Compound  Symmetry  Functional  Result
TaVWCrAgAl  P4/nmm  r2SCAN meta-GGA  density 10.85 g/cm³; energy above competing phases 100 meV/atom; cohesive energy 5.16 eV/atom; states at Fermi level 0.38 per eV per atom
Fe3Pd intermetallic  Pm-3n  r2SCAN meta-GGA  density 8.71 g/cm³; energy above competing phases 64 meV/atom; cohesive energy 4.53 eV/atom; states at Fermi level 0.60 per eV per atom
Sr2GeO3  P21/c  r2SCAN meta-GGA  density 5.05 g/cm³; energy above competing phases 105 meV/atom; cohesive energy 5.15 eV/atom
TaPtTe3  P21/m  r2SCAN+rVV10  density 10.40 g/cm³; energy above competing phases 158 meV/atom; cohesive energy 4.70 eV/atom; states at Fermi level 0.44 per eV per atom
Cu2Cd2O5 (copper cadmium oxide)  Pna21  r2SCAN meta-GGA  density 6.53 g/cm³; energy above competing phases 1 meV/atom; cohesive energy 3.64 eV/atom
CoZn2In intermetallic  P42/mnm  r2SCAN meta-GGA  density 7.46 g/cm³; energy above competing phases 98 meV/atom; cohesive energy 2.48 eV/atom; states at Fermi level 0.17 per eV per atom
Mg2Ga2O5 (magnesium gallium oxide)  P-1  r2SCAN meta-GGA  density 4.90 g/cm³; energy above competing phases 22 meV/atom; cohesive energy 5.09 eV/atom
TiNb2O6 (titanium niobium oxide)  P42/mnm  r2SCAN+U  density 5.36 g/cm³; energy above competing phases 34 meV/atom; states at Fermi level 0.18 per eV per atom
V3Al  Cmcm  r2SCAN+rVV10  density 5.46 g/cm³; cohesive energy 4.77 eV/atom
CrMoF7 (chromium molybdenum fluoride)  P1  r2SCAN+U+rVV10  density 3.95 g/cm³; energy above competing phases 12 meV/atom
Cu4VO4 (copper vanadium oxide)  Immm  r2SCAN+U  density 5.82 g/cm³; energy above competing phases 49 meV/atom
LiScGaZr2N5  P3m1  r2SCAN meta-GGA  density 5.29 g/cm³; energy above competing phases 76 meV/atom; cohesive energy 5.89 eV/atom
FeGaB (iron gallium boride)  P-6m2  r2SCAN meta-GGA  density 6.70 g/cm³; energy above competing phases 68 meV/atom; cohesive energy 4.67 eV/atom; states at Fermi level 0.25 per eV per atom
Mo9Ge (molybdenum germanide)  P4/mmm  r2SCAN meta-GGA  density 10.05 g/cm³; energy above competing phases 93 meV/atom; cohesive energy 5.42 eV/atom; states at Fermi level 0.56 per eV per atom
BeAlB (beryllium aluminum boride)  F-43m  r2SCAN meta-GGA  density 2.56 g/cm³; cohesive energy 4.61 eV/atom; states at Fermi level 0.013 per eV per atom
Cs3PrN2 (cesium praseodymium nitride)  Ibam  r2SCAN meta-GGA  density 5.25 g/cm³; energy above competing phases 430 meV/atom; states at Fermi level 0.04 per eV per atom
SrZnSn5 intermetallic  P3m1  r2SCAN meta-GGA  density 5.49 g/cm³; energy above competing phases 12 meV/atom; cohesive energy 3.06 eV/atom; states at Fermi level 0.07 per eV per atom
SrMg2O3  Immm  r2SCAN meta-GGA  density 4.18 g/cm³; energy above competing phases 70 meV/atom; cohesive energy 5.19 eV/atom
Cr2Cu5Ga3  Pmm2  r2SCAN meta-GGA  density 8.09 g/cm³; energy above competing phases 18 meV/atom; cohesive energy 3.59 eV/atom; states at Fermi level 0.32 per eV per atom
Be6ZnC2N2  R-3m  r2SCAN meta-GGA  density 3.61 g/cm³; energy above competing phases 194 meV/atom; cohesive energy 4.94 eV/atom
Ni3C2 (nickel carbide)  P-3m1  r2SCAN meta-GGA  density 7.49 g/cm³; cohesive energy 5.28 eV/atom; states at Fermi level 0.607 per eV per atom
WRu intermetallic  P-6m2  r2SCAN meta-GGA  density 16.08 g/cm³; cohesive energy 7.00 eV/atom; states at Fermi level 0.772 per eV per atom
YVCo3 intermetallic  R-3m  r2SCAN meta-GGA  density 6.76 g/cm³; energy above competing phases 76 meV/atom; cohesive energy 4.66 eV/atom; states at Fermi level 0.56 per eV per atom
ZrWS5 (zirconium tungsten sulfide)  P21/m  r2SCAN+rVV10  density 5.14 g/cm³; energy above competing phases 127 meV/atom; cohesive energy 5.34 eV/atom; states at Fermi level 0.11 per eV per atom